Relaxed structures from a DFT study of Ti(CH3)Cl3 adsorbed on Al-terminated γ-TiAl(110) precovered with 3.7 CH3CH(CH2)CH3 per nm²

They can include metastable forms and reference structures, such as a clean host or a free molecule. Learned potentials proposed many of the starting structures, and made any amorphous part.

A slab (Al48C21Cl3H48Ti37, net moment 0.1 μB), relaxed in rev-vdW-DF2 with the first 48 atoms held:
157
Lattice="12.1905 0 0 -4.0635 11.2331 0 0 0 32.5" pbc="T T F"
Al 0 1.404 6
Al 4.064 1.404 6
Al 8.127 1.404 6
Al 0 4.212 6
Al 4.064 4.212 6
Al 8.127 4.212 6
Al 0 7.021 6
Al 4.064 7.021 6
Al 8.127 7.021 6
Al 0 9.829 6
Al 4.064 9.829 6
Al 8.127 9.829 6
Ti 2.032 0 7.404
Ti 6.095 0 7.404
Ti 10.159 0 7.404
Ti 2.032 2.808 7.404
Ti 6.095 2.808 7.404
Ti 10.159 2.808 7.404
Ti -2.032 5.617 7.404
Ti 2.032 5.617 7.404
Ti 6.095 5.617 7.404
Ti -2.032 8.425 7.404
Ti 2.032 8.425 7.404
Ti 6.095 8.425 7.404
Al 0 1.404 8.808
Al 4.064 1.404 8.808
Al 8.127 1.404 8.808
Al 0 4.212 8.808
Al 4.064 4.212 8.808
Al 8.127 4.212 8.808
Al 0 7.021 8.808
Al 4.064 7.021 8.808
Al 8.127 7.021 8.808
Al 0 9.829 8.808
Al 4.064 9.829 8.808
Al 8.127 9.829 8.808
Ti 2.032 0 10.212
Ti 6.095 0 10.212
Ti 10.159 0 10.212
Ti 2.032 2.808 10.212
Ti 6.095 2.808 10.212
Ti 10.159 2.808 10.212
Ti -2.032 5.617 10.212
Ti 2.032 5.617 10.212
Ti 6.095 5.617 10.212
Ti -2.032 8.425 10.212
Ti 2.032 8.425 10.212
Ti 6.095 8.425 10.212
Al 0.002 1.385 11.643
Al 4.075 1.422 11.622
Al 8.126 1.415 11.614
Al -0.006 4.222 11.636
Al 4.067 4.209 11.641
Al 8.125 4.211 11.622
Al 0.002 7.025 11.596
Al 4.06 7.002 11.612
Al 8.112 7.029 11.649
Al 0.012 9.84 11.639
Al 4.053 9.825 11.635
Al 8.124 9.825 11.591
Ti 2.056 0.004 12.996
Ti 6.114 0.032 13.045
Ti 2.008 2.804 13.044
Ti 10.184 2.801 13.005
Ti 2.022 5.602 13.043
Ti 10.121 5.656 13.018
Ti -2.026 8.436 13.016
Ti 2.028 8.419 13.021
Ti 6.06 8.406 13.005
Ti 6.073 11.205 13.013
Ti 6.113 2.84 13.105
Ti 6.099 5.597 13.083
Al 4.037 1.419 14.317
Al 8.175 1.41 14.307
Al -0.001 7.044 14.266
Al 4.059 6.996 14.315
Al 8.133 9.827 14.253
Al 8.234 4.201 14.448
Al 4.01 4.201 14.5
Al -0.138 1.341 14.642
Al 0.068 4.258 14.677
Al 8.252 7.067 14.675
Al 3.797 9.78 14.771
Al 0.295 9.881 14.775
H 6.747 8.151 16.384
H 1.183 0.371 16.484
C 0.323 1.056 16.589
C -0.389 4.369 16.639
C 7.599 7.469 16.559
H -1.132 5.184 16.68
H 1.778 6.147 16.728
H -1.276 9.492 16.732
C -0.175 9.584 16.711
H 9.734 1.38 16.785
H -0.961 3.446 16.813
Cl 8.539 4.159 16.836
H 4.148 7.069 16.775
C 4.121 9.905 16.753
H 3.751 1.161 16.898
Cl 4.047 4.102 16.934
H 7.138 6.537 16.945
H 0.209 8.564 16.901
H 5.219 9.954 16.879
H 6.383 1.367 17.034
H 0.754 1.999 16.969
H -1.874 7.026 16.973
H 3.756 10.92 16.993
H 8.876 9.053 17.257
H 7.208 10.675 17.268
Ti 6.324 3.884 17.388
H 2.469 8.744 17.55
C 11.535 0.461 17.614
C 8.522 8.068 17.631
H 1.445 3.837 17.661
C 1.25 5.976 17.681
H 1.365 10.714 17.721
C 3.592 0.594 17.835
C 10.23 1.238 17.76
C 0.635 4.583 17.758
H 0.457 6.736 17.775
C 4.255 7.578 17.753
C 3.536 8.919 17.78
C 0.288 10.507 17.849
H 2.516 0.411 17.919
C -2.443 7.203 17.899
H 5.329 7.708 17.934
C 6.553 1.95 17.959
H 10.402 2.233 18.196
H 7.571 1.788 18.337
H 9.449 6.228 18.31
H 9.536 0.698 18.422
H 1.962 6.139 18.501
H 3.869 6.887 18.515
H -1.766 7.681 18.623
H 3.873 1.252 18.671
H 5.814 1.686 18.724
H 6.925 8.988 18.826
C 0.011 0.339 18.993
C 7.773 8.3 18.95
H -3.198 10.881 18.975
C 0.001 4.399 19.146
C 3.63 9.502 19.198
C 0.106 9.836 19.218
H 0.382 1.321 19.324
H -0.427 3.396 19.272
H -0.807 5.132 19.303
H 7.383 7.346 19.335
H 0.631 8.87 19.27
H 3.11 10.469 19.274
Cl 6.297 4.846 19.375
H -0.962 9.652 19.419
H 4.686 9.665 19.473
H 8.442 8.722 19.717
H 7.427 11.206 19.751
H 0.75 4.547 19.941
H 3.192 8.818 19.943
H 0.492 10.476 20.029

A slab (Al48C21Cl3H48Ti37), relaxed in rev-vdW-DF2 with the first 48 atoms held:
157
Lattice="12.1905 0 0 -4.0635 11.2331 0 0 0 32.5" pbc="T T F"
Al 0 1.404 6
Al 4.064 1.404 6
Al 8.127 1.404 6
Al 0 4.212 6
Al 4.064 4.212 6
Al 8.127 4.212 6
Al 0 7.021 6
Al 4.064 7.021 6
Al 8.127 7.021 6
Al 0 9.829 6
Al 4.064 9.829 6
Al 8.127 9.829 6
Ti 2.032 0 7.404
Ti 6.095 0 7.404
Ti 10.159 0 7.404
Ti 2.032 2.808 7.404
Ti 6.095 2.808 7.404
Ti 10.159 2.808 7.404
Ti -2.032 5.617 7.404
Ti 2.032 5.617 7.404
Ti 6.095 5.617 7.404
Ti -2.032 8.425 7.404
Ti 2.032 8.425 7.404
Ti 6.095 8.425 7.404
Al 0 1.404 8.808
Al 4.064 1.404 8.808
Al 8.127 1.404 8.808
Al 0 4.212 8.808
Al 4.064 4.212 8.808
Al 8.127 4.212 8.808
Al 0 7.021 8.808
Al 4.064 7.021 8.808
Al 8.127 7.021 8.808
Al 0 9.829 8.808
Al 4.064 9.829 8.808
Al 8.127 9.829 8.808
Ti 2.032 0 10.212
Ti 6.095 0 10.212
Ti 10.159 0 10.212
Ti 2.032 2.808 10.212
Ti 6.095 2.808 10.212
Ti 10.159 2.808 10.212
Ti -2.032 5.617 10.212
Ti 2.032 5.617 10.212
Ti 6.095 5.617 10.212
Ti -2.032 8.425 10.212
Ti 2.032 8.425 10.212
Ti 6.095 8.425 10.212
Al 0.019 1.43 11.615
Al 8.119 1.377 11.581
Al 0 4.221 11.626
Al 4.067 4.237 11.631
Al 8.128 4.193 11.618
Al 0 7.018 11.628
Al 8.132 7.039 11.607
Al -0.001 9.814 11.618
Al 8.136 9.834 11.609
Al 4.064 1.407 11.657
Al 4.049 7.012 11.7
Al 4.055 9.793 11.685
Ti 2.015 0.026 13.025
Ti 10.217 0.01 12.958
Ti 6.118 2.781 13.003
Ti 10.116 2.796 13.001
Ti 6.179 5.605 12.982
Ti 10.113 5.609 13.03
Ti -2.048 8.45 13.038
Ti 2.008 11.171 13.02
Ti 2.062 2.88 13.081
Ti 6.103 8.428 13.077
Ti 1.959 5.631 13.16
Ti 1.972 8.38 13.158
Al 8.126 1.374 14.247
Al 0.002 1.431 14.326
Al -0.125 4.175 14.329
Al 4.208 4.235 14.304
Al 8.148 7.042 14.345
Al -0.05 9.842 14.315
Al 8.122 9.853 14.337
Al -0.192 7.012 14.382
Al 4.033 1.429 14.694
Al 8.2 4.192 14.672
Al 4.424 9.859 14.733
H 2.45 6.076 15.151
C 1.767 6.983 15.165
Al 5.349 7.055 15.231
H 2.458 7.881 15.17
H -0.048 7.074 16.48
H 8.136 0.554 16.594
H 1.651 2.169 16.643
C 1.071 6.964 16.587
C 4.105 10.676 16.597
H 6.862 10.976 16.576
C 4.32 1.274 16.695
C 7.955 4.046 16.671
H -1.566 4.708 16.729
H 1.015 4.774 16.716
H 5.415 1.386 16.813
H 7.014 3.473 16.785
H 5.624 5.274 16.927
H 1.284 9.109 16.93
H 3.081 10.379 16.881
H 4.094 0.231 16.997
H 9.446 2.512 16.991
H 3.991 5.881 16.992
C 5.045 6.211 17.032
H 7.745 5.056 17.064
H 3.775 3.273 17.308
C 1.265 5.649 17.338
C 1.499 8.156 17.438
H 5.36 9.157 17.444
C 9.061 3.408 17.519
C 2.08 1.989 17.642
C 3.591 2.231 17.649
H 2.582 8.107 17.633
C 6.442 10.983 17.596
C 10.237 4.365 17.703
H 2.307 5.531 17.664
C 5.122 10.213 17.658
H 7.112 7.911 17.752
H 10.364 0.804 17.882
H 1.862 0.942 17.915
H 0.625 5.626 18.232
H -1.13 3.887 18.255
H 9.922 5.262 18.267
H 7.19 10.549 18.278
H 1.56 2.638 18.365
C 5.328 6.808 18.421
H 0.973 8.154 18.405
H 7.458 6.393 18.61
C 6.783 7.263 18.581
H 4.677 7.686 18.564
H 7.698 2.246 18.773
C 8.527 2.963 18.886
C 4.139 2.108 19.075
H 5.227 2.278 19.1
C 4.545 10.279 19.078
H 3.613 9.7 19.167
H 8.386 0.086 19.36
H 8.142 3.831 19.446
H 5.58 4.89 19.427
H 3.948 1.096 19.469
H 9.312 2.49 19.499
H 3.913 5.506 19.472
C 4.972 5.804 19.525
H 6.924 7.821 19.52
H 3.663 2.829 19.757
H 5.268 9.882 19.808
H 5.153 6.228 20.526
Cl 11.767 0.095 21.419
H 4.952 9.202 22.142
H 6.447 8.189 22.184
C 5.803 8.875 22.758
Ti 6.907 10.514 23.303
H 5.438 8.373 23.668
Cl 9.558 0.63 24.303
Cl 8.472 9.737 24.63

A slab (Al48C20H45Ti36), relaxed in rev-vdW-DF2 with the first 48 atoms held:
149
Lattice="12.1905 0 0 -4.0635 11.2331 0 0 0 30" pbc="T T F"
Al 0 1.404 6
Al 4.064 1.404 6
Al 8.127 1.404 6
Al 0 4.212 6
Al 4.064 4.212 6
Al 8.127 4.212 6
Al 0 7.021 6
Al 4.064 7.021 6
Al 8.127 7.021 6
Al 0 9.829 6
Al 4.064 9.829 6
Al 8.127 9.829 6
Ti 2.032 0 7.404
Ti 6.095 0 7.404
Ti 10.159 0 7.404
Ti 2.032 2.808 7.404
Ti 6.095 2.808 7.404
Ti 10.159 2.808 7.404
Ti -2.032 5.617 7.404
Ti 2.032 5.617 7.404
Ti 6.095 5.617 7.404
Ti -2.032 8.425 7.404
Ti 2.032 8.425 7.404
Ti 6.095 8.425 7.404
Al 0 1.404 8.808
Al 4.064 1.404 8.808
Al 8.127 1.404 8.808
Al 0 4.212 8.808
Al 4.064 4.212 8.808
Al 8.127 4.212 8.808
Al 0 7.021 8.808
Al 4.064 7.021 8.808
Al 8.127 7.021 8.808
Al 0 9.829 8.808
Al 4.064 9.829 8.808
Al 8.127 9.829 8.808
Ti 2.032 0 10.212
Ti 6.095 0 10.212
Ti 10.159 0 10.212
Ti 2.032 2.808 10.212
Ti 6.095 2.808 10.212
Ti 10.159 2.808 10.212
Ti -2.032 5.617 10.212
Ti 2.032 5.617 10.212
Ti 6.095 5.617 10.212
Ti -2.032 8.425 10.212
Ti 2.032 8.425 10.212
Ti 6.095 8.425 10.212
Al 0.001 1.376 11.642
Al 4.07 1.412 11.614
Al 8.133 1.417 11.627
Al -0.004 4.217 11.626
Al 4.058 4.21 11.621
Al 8.142 4.207 11.63
Al -0.001 7.035 11.598
Al 4.056 7.015 11.61
Al 0.01 9.833 11.642
Al 4.054 9.832 11.637
Al 8.122 9.82 11.605
Al 8.12 7.024 11.664
Ti 1.998 2.785 13.013
Ti 6.091 2.824 13.048
Ti -2.023 5.634 13.043
Ti 2.01 5.624 12.991
Ti 6.082 5.61 13.036
Ti -2.035 8.425 13.038
Ti 2.029 8.44 13.046
Ti 6.054 8.427 13.02
Ti -2.004 11.216 13.007
Ti 6.068 11.22 13.038
Ti 6.116 0.019 13.055
Ti 10.229 2.795 13.058
Al 4.034 1.431 14.321
Al 8.148 1.425 14.342
Al 4.003 4.214 14.343
Al 8.19 4.192 14.338
Al 4.055 6.994 14.323
Al 0.005 7.07 14.283
Al 8.12 9.808 14.284
Al -0.055 1.344 14.648
Al 0.145 4.223 14.722
Al 8.218 7.022 14.685
Al 3.782 9.793 14.83
Al 0.315 9.887 14.826
H 6.636 7.666 16.521
H 1.134 0.259 16.592
C 0.355 1.045 16.607
H 0.231 5.928 16.565
C 7.615 7.164 16.612
H 4.284 1.43 16.72
H 9.876 1.879 16.698
C 0.055 4.832 16.667
H 2.536 3.419 16.751
H 3.876 7.078 16.808
C -0.157 9.824 16.787
H -1.262 9.881 16.845
C 4.176 9.885 16.807
H -1.016 4.75 16.929
H -1.823 7.038 16.918
H 5.273 9.785 16.904
H 0.873 1.955 16.95
H 7.396 6.141 16.979
H 2.779 5.155 17.053
H 0.091 8.784 17.081
H 3.958 10.94 17.067
H 8.745 8.901 17.227
H 6.939 10.932 17.258
C 2.393 4.222 17.492
C 11.447 0.653 17.603
C 8.497 7.895 17.631
H 2.408 8.924 17.62
C 4.021 0.984 17.7
C 10.321 1.685 17.689
H 1.556 10.81 17.674
H 2.927 1.038 17.809
C 4.018 7.54 17.805
C 3.49 8.97 17.839
C 0.462 10.782 17.822
C 0.918 4.373 17.856
C -2.387 7.144 17.857
H 5.093 7.5 18.03
H 10.696 2.647 18.074
H 0.551 3.389 18.191
H 9.594 6.127 18.234
H 9.52 1.344 18.364
H 3.009 3.982 18.374
H 4.478 1.634 18.464
H 3.491 6.903 18.531
H -1.74 7.652 18.588
H 1.084 6.352 18.765
H 6.869 8.722 18.84
C -0.144 0.411 18.995
C 0.746 5.337 19.039
C 7.764 8.095 18.962
H -3.405 10.892 18.959
C 0.187 10.268 19.242
H -0.309 5.41 19.343
C 3.664 9.54 19.255
H 3.247 10.556 19.33
H 0.29 1.343 19.395
H 7.443 7.122 19.37
H 0.577 9.248 19.381
H -0.899 10.241 19.431
H 4.734 9.598 19.513
H 11.283 0.061 19.709
H 8.414 8.576 19.71
H 1.333 5.008 19.912
H 3.166 8.91 20.01
H 0.648 10.916 20.006
